Q: What does r2SCAN meta-GGA give for Lu2NiSn (Fm-3m)?
A: The heat of formation is -0.43 eV per atom.